Calculated properties

r²SCAN+rVV10 run on Cu2 Mg1 Sn1 Te4 (space group #82) finished: density of states effective mass for electrons = 0.38 m0, effective density of states at the conduction band edge at 300 K = 5.9e+18 cm⁻³, CB1–CB2 separation = 1.20 eV, hole eff. mass = 0.54 m0, hole density-of-states effective mass = 1.4 m0, valence band effective density of states Nv at 300 K = 4.4e+19 cm⁻³